{"formula": "orthorhombic Cu2GeS2Se", "sg": "Imm2, orthorhombic", "case": "(010) face, 16.8 Å film", "xc": "hybrid DFT (HSE06)", "remark": "doubtful: it includes the strain energy of another functional's geometry", "specific surface energy [J m-2]": 0.30}
{"formula": "orthorhombic WCoPt", "sg": "Imm2, orthorhombic", "case": "(110) face, 10.9 Å film", "xc": "DFT (PBEsol)", "specific surface energy [J m-2]": 2.60}